## Ca2SnO2S2 in C2/m
DFT-r2SCAN results
EFG Vzz (Ca): 3.33 ×10²¹ V/m²
EFG asymmetry (Ca): 0.43
magnitude of e²qQ/h at the Ca site: 3.28 MHz
max. NQR freq. (Ca): 0.690 MHz
EFG Vzz (Sn): -20.7 ×10²¹ V/m²
EFG asymmetry (Sn): 0.04

## LaAgTe2 in P-421m
r2SCAN+rVV10 results
EFG Vzz (Te): 19.0 ×10²¹ V/m²
EFG asymmetry (Te): 0.70

## InAlP2 in I-42d, #122
DFT-r2SCAN results
EFG Vzz (In): 1.77 ×10²¹ V/m²
EFG asymmetry (In): 0.00
magnitude of e²qQ/h at the In site: 33.0 MHz
max. NQR freq. (In): 5.51 MHz
EFG Vzz (Al): -0.32 ×10²¹ V/m²
EFG asymmetry (Al): 0.00

## Cu2AgGa2 in Cmmm, #65
DFT-r2SCAN results
EFG Vzz (Cu): 1.82 ×10²¹ V/m²
EFG asymmetry (Cu): 0.37
magnitude of e²qQ/h at the Cu site: 9.67 MHz
max. NQR freq. (Cu): 4.95 MHz
EFG Vzz (Ag): 7.68 ×10²¹ V/m²
EFG asymmetry (Ag): 0.98

## K2PbZr3O8 in R3m, #160
DFT-r2SCAN results
EFG Vzz (Pb): -14.1 ×10²¹ V/m²
EFG asymmetry (Pb): 0.00
EFG Vzz (Zr): 11.3 ×10²¹ V/m²
EFG asymmetry (Zr): 0.45
magnitude of e²qQ/h at the Zr site: 48.0 MHz
max. NQR freq. (Zr): 13.9 MHz

## HfF4·3H2O in P21/c
r2SCAN+rVV10 results
EFG Vzz (Hf): 17.3 ×10²¹ V/m²
EFG asymmetry (Hf): 0.86
magnitude of e²qQ/h at the Hf site: 1411 MHz
max. NQR freq. (Hf): 278 MHz

## YMnCoC2 in I-4m2, #119
DFT-r2SCAN results
EFG Vzz (Y): -6.32 ×10²¹ V/m²
EFG asymmetry (Y): 0.00
EFG Vzz (Mn): 5.03 ×10²¹ V/m²
EFG asymmetry (Mn): 0.00
magnitude of e²qQ/h at the Mn site: 40.1 MHz
max. NQR freq. (Mn): 12.0 MHz

## BaAu5In2 in Pnma
DFT-r2SCAN results
EFG Vzz (Ba): 3.35 ×10²¹ V/m²
EFG asymmetry (Ba): 0.79
magnitude of e²qQ/h at the Ba site: 19.1 MHz
max. NQR freq. (Ba): 10.5 MHz

## Mg3Ga3Sn in Cmmm, #65
DFT-r2SCAN results
EFG Vzz (Sn): -6.63 ×10²¹ V/m²
EFG asymmetry (Sn): 0.24

## La4Au2O in Cmce, #64
DFT-r2SCAN results
EFG Vzz (O): 2.73 ×10²¹ V/m²
EFG asymmetry (O): 0.02
magnitude of e²qQ/h at the O site: 1.69 MHz
max. NQR freq. (O): 0.508 MHz

## Sc5Pt4Sn in P4/mmm
DFT-r2SCAN results
EFG Vzz (Sn): -18.5 ×10²¹ V/m²
EFG asymmetry (Sn): 0.00

## Cu5Au2Ga in I4/mmm
DFT-r2SCAN results
EFG Vzz (Ga): 2.21 ×10²¹ V/m²
EFG asymmetry (Ga): 0.00
magnitude of e²qQ/h at the Ga site: 9.14 MHz
max. NQR freq. (Ga): 4.57 MHz

## Rb2TiTeSe2 in Cmcm, #63
r2SCAN+rVV10 results
EFG Vzz (Rb): 3.43 ×10²¹ V/m²
EFG asymmetry (Rb): 0.72
magnitude of e²qQ/h at the Rb site: 11.1 MHz
max. NQR freq. (Rb): 6.00 MHz
EFG Vzz (Ti): 2.46 ×10²¹ V/m²
EFG asymmetry (Ti): 0.67

## Sc3Au2In in P-3m1, #164
DFT-r2SCAN results
EFG Vzz (In): -6.26 ×10²¹ V/m²
EFG asymmetry (In): 0.00
magnitude of e²qQ/h at the In site: 117 MHz
max. NQR freq. (In): 19.5 MHz

## C21H14N2OS in P-1, #2
r2SCAN+rVV10 results
EFG Vzz (O): -14.1 ×10²¹ V/m²
EFG asymmetry (O): 0.29
magnitude of e²qQ/h at the O site: 8.74 MHz
max. NQR freq. (O): 2.58 MHz
EFG Vzz (S): 16.7 ×10²¹ V/m²
EFG asymmetry (S): 0.47

## Mg3NiAg2In3 in P-62m
DFT-r2SCAN results
EFG Vzz (Mg): -0.28 ×10²¹ V/m²
EFG asymmetry (Mg): 0.17
magnitude of e²qQ/h at the Mg site: 1.33 MHz
max. NQR freq. (Mg): 0.397 MHz
EFG Vzz (Ni): 1.58 ×10²¹ V/m²
EFG asymmetry (Ni): 0.00